Calculated properties

At the r²SCAN+rVV10 level, a CuAu-I-type MnPt(110)/monoclinic Bi2Se3O10(100) stack shows a shortest distance across the interface of 1.79 angstrom and a potential step due to the interface dipole of -2.62 eV.
According to r²SCAN+rVV10 with HSE06 band edges, the M-LiTa3O8(110)/cubic BaTe(100) interface has a valence-band offset (LiTa3O8 minus BaTe) of -3.54 eV and a conduction-band offset (LiTa3O8 minus BaTe) of -0.675 eV.
According to r²SCAN+rVV10 with HSE06 band edges, the rhombohedral CaCN2(01-12)/cubic ZnS(100) interface, lattice match 2 has a valence-band offset (CaCN2 minus ZnS) of -0.379 eV and a conduction-band offset (CaCN2 minus ZnS) of 1.07 eV.
According to r²SCAN+rVV10, a trigonal SrMg2Bi2(10-11)/chalcopyrite CuBS2(103) stack has a separation work of 0.970 J/m2, a shortest distance across the interface of 2.49 angstrom and a potential step due to the interface dipole of -0.824 eV.
According to r²SCAN+rVV10 with HSE06 band edges, the SiO2(001) (P41212)/rhombohedral B(01-12) interface, lattice match 2 has a valence-band offset (SiO2 minus B) of -3.56 eV and a conduction-band offset (SiO2 minus B) of 1.95 eV.
At the r²SCAN+rVV10 level, ML WSi2N4 in contact with In(001) shows a work per unit area to rigidly separate the interface of 0.293 J/m2, a monolayer–substrate separation of 3.56 angstrom, a work function Φ of the contact of 4.05 eV and a vacuum level shift on adding the 2D layer of -0.308 eV.
According to r²SCAN+rVV10, Cmcm Ca3VN3(100) on P63mc AlN(11-20) has a separation work of 1.80 J/m2, a shortest distance across the interface of 1.94 angstrom and a potential step due to the interface dipole of -2.62 eV.
According to r²SCAN, monoclinic CuInW2O8 (copper indium tungsten oxide) [C2/c, no. 15] (partner: Ag(111), face: (1 0 0)) has a r²SCAN adhesion energy per unit area on silver (111) of 1.01 J/m2, a r2SCAN wetting ratio with Ag(111) of 0.56 and an interface energy γ_int with the (111) face of silver from r²SCAN of 0.94 J/m2.